First-principles data

Ca2LiAsO (space group #123); DFT (LDA); energy of formation: -2.1 eV per atom
Cu3Au-type Ir3Ta, at 2 GPa; DFT (LDA); lowest optical phonon at the zone centre (negative if imaginary): 133.1 cm⁻¹